crystal  symmetry  functional  elastic Debye temperature [K]
AuCu2Mg intermetallic  F222, No. 22  PBEsol  268.8